- Sn₂SSe₃, isolated sheet: PBE (remark: doubtful) electron affinity 5.23 eV
- CaZnCl₄, isolated sheet: r2SCAN+D3(BJ) electron affinity 3.33 eV
- GeSb2Te4, sheet: PBEsol electron affinity 4.14 eV
- titanium dibromide, isolated sheet, uniaxially strained by +2.4% along a shortest lattice vector, transverse dimensions unchanged: HSE06 electron affinity 4.22 eV
- WS2, sheet, -1% biaxial strain in its plane: HSE06 electron affinity 3.61 eV
- KI, sheet: r2SCAN electron affinity 1.19 eV
- In₃Al₂GaSe₄Te₂, isolated sheet, uniaxial strain of +0.75% parallel to the shortest primitive vector: PBE0@PBE electron affinity 3.40 eV
- GaCl3, sheet, on the lattice of ScCl3: PW91 electron affinity 4.60 eV
- InGaS₂, isolated sheet, εyy = +3%, other strain components zero, y in-plane and ⊥ shortest lattice vector: PBE+D3(BJ) (remark: doubtful) electron affinity 4.43 eV
- Sb2Te2Se, sheet: PBE electron affinity 4.03 eV
- manganese(II) iodide, isolated sheet, at the lattice parameters of MgI₂: PBE+D2 electron affinity 4.24 eV
- GaTe, sheet, on the lattice of GaSe: PBE+D3 electron affinity 3.63 eV